Q: What does OFR2 give for intermetallic Fe2Pd7 [P-31m, no. 162] (cell parameters taken from Fe2Ni7)?
A: The D(E) averaged from about 0.2 eV below to about 0.2 eV above E_F is 0.852 states/eV per atom, the spin polarisation in the vicinity of the Fermi level is -19.34 % and the largest single-site spin moment (m_max) is 2.710 Bohr magnetons.

Task: estimate the r2SCAN result for intermetallic Rh3Mg2In [P4/mmm, no. 123] (cell parameters taken from Rh3Zn2In).
Answer: D(E) averaged from about 0.2 eV below to about 0.2 eV above E_F 0.341 states/eV per atom, Hill-averaged shear modulus G_H 90.93 GPa, E_Hill 235.5 GPa, single-crystal elastic constant C11 282.9 GPa, single-crystal elastic constant C12 143.6 GPa and single-crystal elastic constant C13 144.4 GPa

Task: estimate the TPSS result for Mg3S2Te [Immm, no. 71].
Answer: calculated bandgap 1.13 eV

Q: What does HSE06 give for TlHF2 [R-3m]?
A: The formation energy from the elements is -1.79 eV atom⁻¹.

Q: What does r2SCAN give for RbAg2TlSe2 (rubidium silver thallium selenide) [P-3m1, no. 164]?
A: The single-crystal elastic constant C13 is 19.56 GPa, the single-crystal elastic constant C33 is 35.77 GPa, the single-crystal elastic constant C44 is 14.79 GPa, the ν_VRH is 0.297, the polycrystalline longitudinal elastic wave velocity v_l is 2.925 km/s and the S-wave velocity of the polycrystalline material is 1.571 km/s.

Q: What does PET-OMat-S (machine-learned potential) give for BiCo2F9 [P321] (remark: without LO-TO splitting)?
A: The highest optical phonon frequency at Γ is 573 cm-1.

Task: estimate the MACE-MPA-0 (machine-learned potential) result for In5Ga2SbN8 [P3m1, no. 156].
Answer: bulk modulus K 115 GPa

Task: estimate the r2SCAN result for AgAlSTe [C2, no. 5] (C2 configuration) (remark: doubtful).
Answer: harmonic mean of the directional hole effective masses 0.669 m_0

Q: What does rVV10 give for β-O ((0001) in-plane biaxial strain of +1%)?
A: The net magnetization is 1.00 Bohr magnetons per atom.

Q: What does PBEsol give for Rb2Hg3Pb2S8 (rubidium mercury lead sulfide) [P-1, no. 2]?
A: The calculated bandgap is 0.81 eV.

Task: estimate the HSE03 result for intermetallic Ag5Al2 [I4/mmm, no. 139] (external pressure of 2.5 GPa).
Answer: D(E) averaged from about 0.2 eV below to about 0.2 eV above E_F 0.212 states/eV per atom

Task: estimate the PBEsol+DMFT result for intermetallic CaLaPd2Pb2 [P-3m1, no. 164].
Answer: max. long-lived d moment (PM state) 0.021 Bohr magnetons, largest instantaneous d-shell magnetic moment 0.659 Bohr magnetons and mass enhancement factor 1.007

Task: estimate the r2SCAN result for intermetallic Hf4InAl [Cmmm, no. 65] (cell parameters taken from Hf4InSn).
Answer: D(E) averaged from about 0.2 eV below to about 0.2 eV above E_F 0.580 states/eV per atom

Task: estimate the r2SCAN result for SrSnSe2 (strontium tin selenide) [P4/mmm, no. 123].
Answer: theoretical density 5.186 g/cm3, mean nearest-neighbor separation 3.074 Å, a-axis lattice constant 4.355 Å, lattice parameter c 6.149 Å and shortest interatomic distance involving Sn 3.074 Å

Task: estimate the r2SCAN result for Ta2TiSiC4 [P3m1, no. 156] (ordering with P3m1 symmetry, 20% of pairs unlike).
Answer: formation energy from the elements -0.18 eV atom⁻¹

Q: What does r2SCAN+D3(BJ) give for C2H6O6 [P21/c, no. 14]?
A: The CBM effective mass is 3.68 m_0.